Simulation summary

* Al1 N6 Sc5 in P-3m1, No. 164, Y on the Sc site (site 3 of 3), 1 in every 20 substituted: vdW-DF3-opt1 (remark: doubtful: it includes the strain energy of another functional's geometry) substitution energy 1.19 eV
* TiV5Pd2 in P-4m2, Ta substituting for Ti, 1 in 4: r2SCAN substitution energy 0.48 eV
* Ag1 Al4 Ga3 Sr2 in P-4m2, No. 115, Cd on the Ag site, 1 in every 4 substituted: PBEsol substitution energy 0.25 eV
* YSc2Al3N6 in P-3m1, C substituting for N (next to 6 Al), 1 in 24: TM (remark: doubtful: it includes the strain energy of another functional's geometry) substitution energy 3.51 eV
* Ca2 In3 Rh1 in R-3m, No. 166, Zr on the Ca site, 1 in every 8 substituted: PBEsol (remark: doubtful) substitution energy 0.83 eV
* Rh7Sn in Fm-3m, Sb substituting for Sn, 1 in 4: r²SCAN+SOC substitution energy 0.15 eV
* Ba4 Pd3 in I-43d, No. 220, Ni on the Pd site, 1 in every 12 substituted: HSE06 (remark: doubtful: it includes the strain energy of another functional's geometry) substitution energy 1.78 eV
* Hf2 Nb1 Te8 Ti1 in P1, No. 1, P on the Te site (site 8 of 8), 1 in every 16 substituted: LDA (remark: doubtful: it includes the strain energy of another functional's geometry) substitution energy 0.27 eV
* Ga12 Sc3 Zr1 in P4/mmm, No. 123, Nb on the Sc site (site 2 of 2), 1 in every 6 substituted: r2SCAN substitution energy 1.47 eV
* C2 N4 Nb5 W1 in Imm2, No. 44, Ta on the Nb site (site 1 of 3), 1 in every 10 substituted: HSE06 substitution energy -0.03 eV
* beta-HgS in F-43m, Ni substituting for Hg, 1 in 16: HSE06 (remark: doubtful: it includes the strain energy of another functional's geometry) substitution energy 0.10 eV
* Al8 Ga3 La3 in Immm, No. 71, Si on the Ga site (10-fold site), 1 in every 9 substituted: LDA (remark: doubtful: it includes the strain energy of another functional's geometry) substitution energy 0.42 eV